Crystal & Case & Functional & Remark & Minimum energy thermochemically required for the reaction at 0 K [eV] \\
\hline
the gas-phase ion-pair formation e⁻ + Ru(CO)3(CNMe) → Ru(CO)2(CNMe)⁻ + CO⁺ + e⁻ & CNMe: methyl isocyanide & B2GP-PLYP-D3(BJ)//ωB97X-D3(BJ) & not checked against measurements & 14.60 \\
gas-phase ion-pair formation e⁻ + Mo(iPr)F5 → MoF5⁻ + iPr⁺ + e⁻ & - & ωB97M-V//ωB97X-D3(BJ) & not checked against measurements; far from the other functionals & 4.87 \\